## Ru₂PtNiAl₄ (P4/mmm, no. 123), Li_{Ni}, 1 out of 4
GGA-PBEsol results
density of states within about 0.4 eV of the Fermi level: 0.300 states/eV per atom

## TaWMoP₃ (P6̄m2, no. 187)
r2SCAN+rVV10 results
density of states within about 0.4 eV of the Fermi level: 0.406 states/eV per atom

## MgRhCuSn (F-43m)
SCAN results
density of states within about 0.4 eV of the Fermi level: 0.385 states/eV per atom

## Ba2Nb5O9 (P4/mmm), Pb substituting for Nb (5-fold site), 1 in 10
TASK results
density of states within about 0.4 eV of the Fermi level: 0.185 states/eV per atom